Calculated properties

GaS2 (P-1), two-dimensional structure, 1 layer | rVV10 | electron effective mass m*: 0.39 m₀